| compound | space group | case | method | remark | result |
|---|---|---|---|---|---|
| Cd2Zn4SeTe5 | P3m1 | neutral Cd self-interstitial (Cd_i), supercell of 36 atoms | GGA-PBEsol | - | maximum host-atom displacement 0.158 Å |
| YTiNbIr2 | I-4m2 | - | rev-vdW-DF2 | - | density of states N(E) averaged over approximately EF ± 0.2 eV 0.672 states/eV per atom |
| TaNbN | P-3m1 | - | rev-vdW-DF2 | - | density of states N(E) averaged over approximately EF ± 0.4 eV 0.438 states/eV per atom |
| CrIr2Rh | I-4m2 | - | GGA-PBEsol | - | density of states N(E) averaged over approximately EF ± 0.4 eV 0.965 states/eV per atom; spin polarisation of the electronic states near the Fermi level 18.80 %; maximum local spin moment 1.397 μ_B |
| UCuGa | P63/mmc | (11-20) surface, 6.9 Å film | GGA-PBEsol | - | calculated band gap 0.00 eV |
| HgPbO3 | R-3 | (11-20) surface plane, 11.6 Å slab | r²SCAN | - | IP 6.74 eV |
| In3AsS3 | Cm | (010) surface plane, 10.1 Å slab | r2SCAN+rVV10 | - | conduction band minimum below the vacuum level 4.41 eV |
| CaZnGe | P6_3/mmc | - | PET-OMat-S (machine-learned potential) | - | enthalpy of formation -0.53 eV per atom |
| UNi2P2 | I4/mmm | neutral P vacancy, 25-atom cell, from the pure elements | optPBE-vdW | doubtful: it includes the strain energy of another functional's geometry | formation enthalpy 1.96 eV |
| BaS2 | C2/c | Te at the S position (Te_S), site fraction 1/16 | PBEsol+D3 | doubtful: it includes the strain energy of another functional's geometry | substitution energy 1.24 eV |
| Ag2Ga2Se3Po | C2 | - | HSE | - | calculated largest energy gap near the Fermi level 0.979 eV; calculated energy gap between occupied and unoccupied states 0.979 eV |
| dehydroxylated pyrophyllite (Al2Si4O11) | P-1 | sheet, 1 layer | vdW-DF-C09 | - | calculated band gap 4.67 eV |